ωB97M-V/SMD//B3LYP-D4 with no outer waters run on monocation [Sn(H3SiO4)(H2O)4]⁺ in water solution, roughly square pyramidal, singlet, ligand bound by 1 O, protonated at O ×3; ligand, in any protonation state: silicate finished: Wiberg bond order between tin and the coordinating oxygen of the ligand = 0.56, lowest Wiberg index between tin and an aqua ligand = 0.11, max Wiberg BO for Sn–aqua bonds = 0.33